Calculated properties

HSE06 ΔSCF on r²SCAN geometries predicts that an O atom (neighbours Ga at 1.80 Å (which has 4 O), Zn at 1.95 Å (4 O), In at 2.13 Å (5 O)) in a-InGaZnO$_4$ (low density, 4.75 g/cc) (defect-free, quenched sample 7) (remark: not checked against measurements; a learned potential made the glass) has an O 1s BE shift vs. mean O BE of the defect-free film of -0.27 eV.